{"compound": "Ga₅P₃Se₃", "space_group": "Pmm2, orthorhombic", "method": "HSE06 with spin-orbit coupling where it matters, over all directions", "average electron effective mass [m₀]": 0.23}
{"compound": "BaSr₂Nb₂O₈", "space_group": "R3̄m, rhombohedral", "method": "r2SCAN, without spin-orbit coupling, over all directions", "average electron effective mass [m₀]": 0.48}
{"compound": "HgGa₄Sb₄Te", "space_group": "R3m, rhombohedral", "method": "HSE06 with spin-orbit coupling where it matters, over all directions", "average electron effective mass [m₀]": 0.03}
{"compound": "chalcopyrite MgSnP₂", "method": "HSE06 with spin-orbit coupling where it matters, over all directions", "average electron effective mass [m₀]": 0.18}
{"compound": "BaZnBe₂O₄", "space_group": "P6̄2c, hexagonal", "system": "carriers: electrons", "method": "HSE06 with spin-orbit coupling where it matters, over all directions", "average electron effective mass [m₀]": 0.57}
{"compound": "Tl₂BeCl₄", "space_group": "Pnma, orthorhombic", "system": "carriers: electrons", "method": "HSE06 with spin-orbit coupling where it matters, over all directions", "average electron effective mass [m₀]": 2.15}
{"compound": "Tl₄SnSe₄", "space_group": "P2₁/c, monoclinic", "method": "HSE06 with spin-orbit coupling where it matters, over all directions", "average electron effective mass [m₀]": 0.63}
{"compound": "SrZnAsF", "space_group": "P4/nmm", "method": "HSE06 with spin-orbit coupling where it matters, over all directions", "average electron effective mass [m₀]": 0.25}